Calculated properties

At the r²SCAN level, Sn2OCN2 (space group No. 56) shows an rms vibrational amplitude of Sn in the a direction at 298 K of 0.119 Å, a √⟨u_b²⟩ of Sn at 298 K of 0.118 Å, a Sn c-axis RMS displacement at 298 K of 0.124 Å, an rms vibrational amplitude of C in the a direction at 298 K of 0.134 Å, a √⟨u_b²⟩ of C at 298 K of 0.104 Å and a C c-axis RMS displacement at 298 K of 0.109 Å. At the r²SCAN+rVV10 and r²SCAN level, Zn2TeSe (space group R3m) shows an average energy of the polar longitudinal-optic modes of 28 meV. At the r²SCAN+rVV10 level, Ga7Te10 (space group No. 155) (calculated at 600 K) shows a percentage ratio of third-order to harmonic forces under classical thermal sampling of 27, a % of heat-carrying phonon scattering from 4ph processes of 23 and a percentage contribution of tunneling to thermal conductivity of 20. At the r²SCAN level, BiMgCa2N (space group No. 123) (calculated at 300 K) shows a frequency at 50% cumulative lattice thermal conductivity for 100 nm grains of 116 cm-1 and a frequency at 90% cumulative lattice thermal conductivity for 100 nm grains of 291 cm-1. According to r²SCAN+rVV10, Ba4HfAs4 (space group P42/nmc) (at 600 K) has an ω at 50% κ_ph accumulation of 25 cm-1 and an ω at 90% κ_ph accumulation of 71 cm-1. At the HSE06 level, the S 2p3/2 core level of ordered MoSe0.5S1.5 (space group No. 156) shows a binding energy relative to the valence band maximum of 161.42 eV. At the r²SCAN+U level, NiCo2F6 (space group P42/mnm) (at 300 K) shows a median mean free path Λ of thermal energy carriers of 22 nm, a median v_g of heat-carrying phonons of 3.0 km s⁻¹ and a τ_median of heat-conducting phonons of 6.6 ps. At the r²SCAN level, monticellite (CaMgSiO4) (space group Pnma) shows an ω_max of 1048 cm-1, an ω_LO,max at Γ of 1048 cm-1, an arithmetic mean of the phonon frequencies of 440 cm-1, a Debye temp. (from avg. phonon frequency) of 845 K, a width of the largest phonon bandgap of 198 cm-1 and a zero-point energy of 81.9 meV atom⁻¹. Experimentally, it has a Debye temperature of 570 K (monticellite, from elastic constants). According to r²SCAN, NiAs-type BiPt has a resistivity temperature coefficient α at 300 K of 0.34 % per K, a ρ(77 K) of 2.6 μΩ cm, a lowest 8 nm nanowire resistivity among the three axes at 300 K of 22 μΩ cm, a current-weighted carrier mean free path ℓ (300 K) of 9.0 nm, a transport relaxation time τ_tr (Drude model, 300 K) of 8.1 fs and an electronic thermal conductivity from the Wiedemann–Franz law at 300 K of 63 W/(m·K). At the r²SCAN level, GaIrRuTi (space group No. 216) (calculated at 600 K) shows an ω at 50% κ_ph accumulation of 94 cm-1 and an ω at 90% κ_ph accumulation of 204 cm-1. At the r²SCAN+SOC level, electrons in half-Heusler IrNbGe (space group No. 216) (remark: The undoped crystal's own electrons and holes change the coefficient by 10 μV/K or more up to 10¹⁸ per cm³ at 900 K, and the second set's often at heavier doping and lower temperature too. Those values hang on the gap, and on giving electrons and holes the same relaxation time. HSE06 gives these bands a gap of 1.27 eV) shows a (S²σ/τ)_max at T = 300 K of 6.9 ×10¹⁰ W/(m K² s), a (S²σ/τ)_max at T = 600 K of 20 ×10¹⁰ W/(m K² s) and a (S²σ/τ)_max at T = 900 K of 47 ×10¹⁰ W/(m K² s). According to HSE06, Sr3C3Te (space group No. 187) has a high-frequency dielectric constant ε_∞ of 5.27, a refr. index of 2.30, a n_max − n_min of 0.384, a below-gap reflectance of 0.155 and an electronic contribution to the polarizability of 23.8 Å³ per formula unit. At the r²SCAN level, BaZnO2 (space group P3121) shows an electron Fröhlich coupling constant of 1.93, a conduction-band polaron binding energy of 100 meV, a polaron mass for electrons of 0.57 m_e, a dimensionless Fröhlich hole–phonon coupling constant of 5.39, a binding energy E_pol of a hole polaron of 297 meV and a hole-polaron mass m_pol of 15 m_e. According to r²SCAN+rVV10, Ca3TeS2 (space group No. 164) (remark: without LO-TO splitting) has a top zone-centre optical mode of 298 cm-1. At the r²SCAN level, Ru2Y3Ge3 (space group No. 63) shows a resistivity temperature coefficient α at 300 K of 0.36 % per K, a ρ(77 K) of 13 μΩ cm, a lowest 8 nm nanowire resistivity among the three axes at 300 K of 69 μΩ cm, a current-weighted carrier mean free path ℓ (300 K) of 4.6 nm, a transport relaxation time τ_tr (Drude model, 300 K) of 13 fs and an electronic thermal conductivity from the Wiedemann–Franz law at 300 K of 9.4 W/(m·K). According to r²SCAN+U+rVV10, NiBr2 (space group R-3m) has a Ni c-axis RMS displacement at 298 K of 0.125 Å, an rms vibrational amplitude of nickel in a direction perpendicular to c at 298 K of 0.096 Å, a Br c-axis RMS displacement at 298 K of 0.118 Å and an rms vibrational amplitude of bromine in a direction perpendicular to c at 298 K of 0.103 Å. According to r²SCAN+SOC, electrons in B8O (space group No. 8) has a Seebeck coefficient α for a doping density of 1e+18/cm³ at 600 K of -683 μV/K, a Seebeck coefficient α for a doping density of 1e+19/cm³ at 600 K of -486 μV/K, a Seebeck coefficient α for a doping density of 1e+20/cm³ at 600 K of -291 μV/K and a Seebeck coefficient α for a doping density of 1e+21/cm³ at 600 K of -118 μV/K. According to r²SCAN+rVV10, ordered CuGaTe1.5Se0.5 (space group No. 5) (remark: without LO-TO splitting) has a top zone-centre optical mode of 227 cm-1. According to PBEsol, Ca4Pd5P5 (space group Cmcm) has a Fermi velocity v_F (rms) of 0.44 ×10⁶ m/s, an electron–phonon coupling-weighted log-average phonon energy ħω_log of 17 meV, an Allen–Dynes root-mean-square phonon frequency ω_2 of 22 meV, an EPC constant λ × second moment of the phonon energy ⟨ω²⟩ of 180 meV², an energy below which phonons contribute 50% of the EPC constant λ of 17 meV and a maximum phonon energy of 52 meV. According to r²SCAN, SrCu2O2 (space group I41/amd) has a shortest Cu–O distance of 1.83 Å and a shortest Sr–O distance of 2.45 Å. According to r²SCAN and PBEsol+U, stannite SnCoCu2S4 has a longitudinal piezoelectric e constant maximised over direction of 0.03 C m⁻², a longitudinal piezoelectric d constant maximised over direction of 0.4 pC/N, a max. shear d coefficient of 1.1 pC/N, a hydrostatic d coefficient magnitude of 0.0 pC/N, a highest longitudinal piezoelectric coefficient g of 2.9 mV m/N and a square of the maximum thickness-mode electromechanical coupling factor of 0.0 %. At the PBEsol level, Co2P-type FeMnP shows a resistivity ρ at 300 K of 86 μΩ cm. According to r²SCAN and HSE06, Na3Gd(CO3)3 (space group Ama2) has a high-frequency dielectric constant ε_∞ of 2.46, a lattice contribution to the permittivity ε_latt of 4.71, a refr. index of 1.57, a n_max − n_min of 0.045, a below-gap reflectance of 0.049 and an electronic contribution to the polarizability of 15.0 Å³ per formula unit. According to r²SCAN+SOC, Bi2Sr4O (space group No. 139) (remark: The undoped crystal's own electrons and holes change the coefficient by 10 μV/K or more up to 10¹⁸ per cm³ at 900 K, and the second set's often at heavier doping and lower temperature too. Those values hang on the gap, and on giving electrons and holes the same relaxation time. r2SCAN usually makes a gap too narrow. HSE06 gives these bands a gap of 0.86 eV) has an intrinsic a-axis thermopower at 600 K of -97 μV/K, an intrinsic a-axis thermopower at 900 K of -65 μV/K, a Seebeck coefficient along c at zero doping and T = 600 K of 58 μV/K and a Seebeck coefficient along c at zero doping and T = 900 K of 57 μV/K.